Within r2SCAN+rVV10, a 5-layer stack of BN in Ab Bc Ab Ba Cb stacking (stacking listed bottom to top, anions in uppercase) (remark: not checked against measurements) is found to have an average electrostatic potential at the atoms of layer 2 relative to those of layer 1 (layers numbered from the bottom) of 139.0 mV, a sheet density of electrons donated by layer 1 to layer 2 above of -3.29 ×10¹² cm⁻², an average electrostatic potential at the atoms of layer 3 relative to those of layer 2 (layers numbered from the bottom) of -115.5 mV, a sheet density of electrons donated by layer 2 to layer 3 above of 3.24 ×10¹² cm⁻², an average electrostatic potential at the atoms of layer 4 relative to those of layer 3 (layers numbered from the bottom) of -6.5 mV and a sheet density of electrons donated by layer 3 to layer 4 above of -0.01 ×10¹² cm⁻².
Within LDA, a 4-layer stack of MoS2 in AbA CaC AcA CbC stacking (sites lettered from the bottom, anions in capitals) (remark: not checked against measurements) is found to have an average electrostatic potential at the atoms of layer 2 relative to those of layer 1 (layers numbered from the bottom) of 93.8 mV, an average electrostatic potential at the atoms of layer 3 relative to those of layer 2 (layers numbered from the bottom) of 0.0 mV and an average electrostatic potential at the atoms of layer 4 relative to those of layer 3 (layers numbered from the bottom) of -93.7 mV.
3-layer WSe<sub>2</sub> with AbA CaC AcA stacking (stacking listed bottom to top, anions in uppercase) was studied in HSE06 on r2SCAN+rVV10 geometries (remark: not checked against measurements), where its average electrostatic potential at the atoms of layer 2 relative to those of layer 1 (layers numbered from the bottom) equals 51.0 mV and its average electrostatic potential at the atoms of layer 3 relative to those of layer 2 (layers numbered from the bottom) equals -6.9 mV.
AbA-BcB-CbC-AcA-stacked 4-layer WS<sub>2</sub> (stacking listed bottom to top, anions in uppercase) was studied in HSE06 on r2SCAN+rVV10 geometries (remark: not checked against measurements), where its average electrostatic potential at the atoms of layer 2 relative to those of layer 1 (layers numbered from the bottom) equals -42.2 mV, its average electrostatic potential at the atoms of layer 3 relative to those of layer 2 (layers numbered from the bottom) equals 0.0 mV and its average electrostatic potential at the atoms of layer 4 relative to those of layer 3 (layers numbered from the bottom) equals 42.2 mV.